DFT results

r2SCAN predicts that an excess argon atom in a-TaN (in one cell, at the highest saddle of the easiest endless path, with nearby atoms Ta 2.41, Ta 2.43, N 2.45, Ta 2.47, N 2.48, N 2.56, Ta 2.57, N 2.60 Å away) (remark: a learned potential made the glass; no mode is imaginary here, as the unstable one also moves the host) has a vibrational frequency of Ar in the fixed host (lowest of three modes) of 46 cm⁻¹, a vibrational frequency of Ar in the fixed host (middle of three modes) of 329 cm⁻¹ and a vibrational frequency of Ar in the fixed host (highest of three modes) of 387 cm⁻¹.